Simulation summary

Compound & Symmetry & Method & Mean atomic volume [Å3/atom] \\
\hline
CdZnSeTe & R3m & LDA & 27.5 \\